| Crystal | Symmetry | Functional | Remark | Formation energy [eV per atom] |
|---|---|---|---|---|
| MoPt3S8 | C2/m | r²SCAN+rVV10 | not the ground state | -0.5 |